Computed values

## MgFeO2 (P4/mmm, #123)
SevenNet-l3i5 (machine-learned potential) results
remark: without LO-TO splitting
highest phonon wavenumber at q = 0 (without LO–TO splitting): 535 cm^-1